Simulation summary

We ran r²SCAN+D3(BJ) on Cd substituting for Zn (CdZn) (next to 4 Te) in STe₂Zn₃ (C222) (substituted fraction x = 1/12) (remark: doubtful: it includes the strain energy of another functional's geometry) and found that its energy of substitution is 0.19 eV.
We ran r²SCAN on Ge substituting for Bi (GeBi) (site 2 of 2) in Bi₆LaY₅ (C2/m) (substituted fraction x = 1/18) and found that its energy of substitution is 0.75 eV.